Computed values

Calculations on TlCu2RuCl8 (P-1) with r²SCAN+U+rVV10 yield an average Bader volume of Tl of 30.8 Å^3, an average Bader volume of Cu of 13.2 Å^3, an average Bader volume of Ru of 12.5 Å^3 and an average Bader volume of Cl of 26.9 Å^3.

Calculations on Sc2Mg2PtAuZn2 (P-4m2) with r²SCAN yield an average Bader volume of Sc of 11.0 Å^3, an average Bader volume of Mg of 5.8 Å^3, an average Bader volume of Pt of 31.9 Å^3, an average Bader volume of Au of 31.4 Å^3 and an average Bader volume of Zn of 21.2 Å^3.

Calculations on Ta6Nb3Ru (P2_1/m) with r²SCAN yield an average Bader volume of Ta of 17.5 Å^3, an average Bader volume of Nb of 16.7 Å^3 and an average Bader volume of Ru of 19.8 Å^3.

With r²SCAN+rVV10, we obtain for Mg2GeSe4 (I-42m) an average Bader volume of Mg of 6.9 Å^3, an average Bader volume of Ge of 15.6 Å^3 and an average Bader volume of Se of 40.1 Å^3.

With r²SCAN, we obtain for Ti3FeRh2 (Cmmm) an average Bader volume of Ti of 9.7 Å^3, an average Bader volume of Fe of 16.2 Å^3 and an average Bader volume of Rh of 20.2 Å^3.

With r²SCAN, we obtain for ScRhIrIn (F-43m) an average Bader volume of Sc of 9.6 Å^3, an average Bader volume of Rh of 18.9 Å^3, an average Bader volume of Ir of 22.3 Å^3 and an average Bader volume of In of 15.0 Å^3.

With r²SCAN, we obtain for KNaRuF6 (P-31c) an average Bader volume of K of 20.7 Å^3, an average Bader volume of Na of 8.3 Å^3, an average Bader volume of Ru of 10.6 Å^3 and an average Bader volume of F of 17.2 Å^3.

With r²SCAN, we obtain for Rb2Na2CeO4 (C2/m) an average Bader volume of Rb of 27.9 Å^3, an average Bader volume of Na of 9.4 Å^3, an average Bader volume of Ce of 16.7 Å^3 and an average Bader volume of O of 18.7 Å^3.

With r²SCAN+rVV10, we obtain for C14H12N2O3 (P-1) an average Bader volume of C of 9.4 Å^3, an average Bader volume of H of 5.4 Å^3, an average Bader volume of O of 15.9 Å^3 and an average Bader volume of N of 14.0 Å^3.

Calculations on CuNiSbS4 (Imma) with r²SCAN yield an average Bader volume of Cu of 14.1 Å^3, an average Bader volume of Ni of 10.4 Å^3, an average Bader volume of Sb of 15.4 Å^3 and an average Bader volume of S of 22.4 Å^3.

Calculations on Sr2Cu(PO4)2 (C2/m) with r²SCAN yield an average Bader volume of Sr of 17.1 Å^3, an average Bader volume of Cu of 13.4 Å^3, an average Bader volume of P of 2.8 Å^3 and an average Bader volume of O of 15.8 Å^3.

With r²SCAN+rVV10, we obtain for C6H10CuN8O6 (P-1) an average Bader volume of Cu of 13.1 Å^3, an average Bader volume of C of 4.0 Å^3, an average Bader volume of O of 17.0 Å^3, an average Bader volume of N of 13.9 Å^3 and an average Bader volume of H of 2.7 Å^3.

With r²SCAN+U+rVV10, we obtain for TlCoVCl6 (C2) an average Bader volume of Tl of 32.6 Å^3, an average Bader volume of Co of 10.5 Å^3, an average Bader volume of V of 9.4 Å^3 and an average Bader volume of Cl of 29.5 Å^3.

With r²SCAN, we obtain for Zr3NbC4 (Cmmm) an average Bader volume of Zr of 11.3 Å^3, an average Bader volume of Nb of 11.4 Å^3 and an average Bader volume of C of 13.8 Å^3.

Calculations on Ca2Rh4InAs3 (P-4m2) with r²SCAN yield an average Bader volume of Ca of 13.4 Å^3, an average Bader volume of Rh of 20.3 Å^3, an average Bader volume of In of 17.7 Å^3 and an average Bader volume of As of 19.4 Å^3.

With r²SCAN+rVV10, we obtain for YAgTeSe (P2_1) an average Bader volume of Ag of 22.3 Å^3, an average Bader volume of Y of 15.6 Å^3, an average Bader volume of Te of 37.2 Å^3 and an average Bader volume of Se of 31.7 Å^3.

Calculations on Na2Cu7O2(SeO3)4Cl4 (P-1) with r²SCAN+U yield an average Bader volume of Na of 8.4 Å^3, an average Bader volume of Cu of 11.0 Å^3, an average Bader volume of Se of 16.6 Å^3, an average Bader volume of Cl of 28.5 Å^3 and an average Bader volume of O of 14.3 Å^3.

With r²SCAN, we obtain for ordered Zr0.75Ti0.25Sb (R3) an average Bader volume of Zr of 16.4 Å^3, an average Bader volume of Ti of 13.4 Å^3 and an average Bader volume of Sb of 28.5 Å^3.

With r²SCAN, we obtain for ZrRhAs (F-43m) an average Bader volume of Zr of 14.1 Å^3, an average Bader volume of Rh of 19.8 Å^3 and an average Bader volume of As of 22.0 Å^3.

Calculations on LaGaGe2 (P-3m1) with r²SCAN yield an average Bader volume of La of 23.5 Å^3, an average Bader volume of Ga of 19.1 Å^3 and an average Bader volume of Ge of 25.1 Å^3.

Calculations on Ba3ZnGa4 (Pmmn) with r²SCAN yield an average Bader volume of Ba of 31.3 Å^3, an average Bader volume of Zn of 21.1 Å^3 and an average Bader volume of Ga of 31.1 Å^3.

With r²SCAN, we obtain for Cr6RhIr5 (Immm) an average Bader volume of Cr of 9.7 Å^3, an average Bader volume of Rh of 15.9 Å^3 and an average Bader volume of Ir of 17.9 Å^3.

With r²SCAN, we obtain for Y2MgAu4Zn3 (P-4m2) an average Bader volume of Y of 16.7 Å^3, an average Bader volume of Mg of 6.3 Å^3, an average Bader volume of Au of 27.4 Å^3 and an average Bader volume of Zn of 15.9 Å^3.

With r²SCAN, we obtain for Sc5Tl6 (Immm) an average Bader volume of Sc of 13.5 Å^3 and an average Bader volume of Tl of 33.4 Å^3.

Calculations on RaZrSi3O9 (P-6c2) with r²SCAN yield an average Bader volume of Ra of 30.4 Å^3, an average Bader volume of Zr of 9.9 Å^3, an average Bader volume of Si of 2.8 Å^3 and an average Bader volume of O of 16.9 Å^3.

With r²SCAN, we obtain for Mg2Ag3Zn2 (C2/m) an average Bader volume of Mg of 6.2 Å^3, an average Bader volume of Ag of 22.8 Å^3 and an average Bader volume of Zn of 18.4 Å^3.

Calculations on BaPdPtBi2 (P21/m) with r²SCAN+rVV10 yield an average Bader volume of Ba of 26.6 Å^3, an average Bader volume of Pd of 23.9 Å^3, an average Bader volume of Pt of 25.0 Å^3 and an average Bader volume of Bi of 27.2 Å^3.

Calculations on Y2ScIn (Imm2) with r²SCAN yield an average Bader volume of Y of 22.1 Å^3, an average Bader volume of Sc of 21.7 Å^3 and an average Bader volume of In of 40.8 Å^3.

With r²SCAN, we obtain for Sr2Au4Zn2Ga (I4/mmm) an average Bader volume of Sr of 18.2 Å^3, an average Bader volume of Au of 27.8 Å^3, an average Bader volume of Zn of 17.3 Å^3 and an average Bader volume of Ga of 16.5 Å^3.

With r²SCAN+rVV10, we obtain for C6H14Mn2N2O10P2 (P21/c) an average Bader volume of N of 10.4 Å^3, an average Bader volume of H of 5.4 Å^3, an average Bader volume of Mn of 10.2 Å^3, an average Bader volume of C of 6.8 Å^3, an average Bader volume of P of 3.7 Å^3 and an average Bader volume of O of 15.9 Å^3.

With r²SCAN, we obtain for TaRh6Be5 (Immm) an average Bader volume of Ta of 11.3 Å^3, an average Bader volume of Rh of 19.4 Å^3 and an average Bader volume of Be of 2.3 Å^3.

Calculations on AuGeTe4 (C2/m) with r²SCAN+rVV10 yield an average Bader volume of Au of 22.7 Å^3, an average Bader volume of Ge of 18.9 Å^3 and an average Bader volume of Te of 29.3 Å^3.